Calculated properties

formula	system	theory	remark	electron energy at the peak of the ionization cross section [eV]
gaseous GaHF	name: fluorohydridogallium	binary-encounter-Bethe (BEB) theory on G0W0 levels//ωB97X-D3(BJ)	not checked against measurements	93
gaseous TeMe(OtBu)	name: (tert-butoxo)(methyl)tellurium	binary-encounter-Bethe (BEB) theory on G0W0 levels//ωB97X-D3(BJ)	not checked against measurements	69